Computed values

When the cesium yttrium tin sulfide CsYSn4S10 (P-1, triclinic) is calculated with r2SCAN+rVV10, the monolayer ionization potential is 7.31 eV and the theoretical band gap increase from bulk to freestanding monolayer is 0.25 eV.